Computed values

gaseous Hf(NHMe)(NMe2)3, name: tris(dimethylamido)(methylamido)hafnium / ωB97X-D3(BJ) / ZPE: 8.122 eV
gaseous Co(vtms)(CO)2(NO)⁻, doublet, anion of: dicarbonyl(nitrosyl)(vinyltrimethylsilane)cobalt / ωB97X-D3(BJ) / ZPE: 4.846 eV